DFT results

Crystal & Space group & Method & DOS near EF (about ±0.2 eV) [states/eV per atom] & Electron spin polarization in an energy window around EF [%] & Highest spin moment of any atom [μB] \\
\hline
Au7V & Fm-3m & DFT-PBEsol & 0.718 & 44.15 & 2.514 \\